crystal	theory	remark	result
R-3c Al6Ge5(10-11) on Pbcn MgNb2O6(100)	r2SCAN+rVV10 with HSE06 band edges	-	valence offset (film less substrate) 4.19 eV; conduction offset (film less substrate) -0.19 eV
RuO2(100) (P42/mnm)/La2O2Te(103) (I4/mmm)	r2SCAN+rVV10	-	shortest distance across 2.08 Å; interface dipole 1.62 eV
LaPt2/c-BN(001)	r2SCAN with HSE06 band edges	this method failed its lab check	electron barrier 3.89 eV; hole barrier 1.89 eV
Re(0001) on SrHfO3(001) (orthorhombic perovskite type)	r2SCAN+rVV10 with HSE06 band edges	-	electron barrier 1.85 eV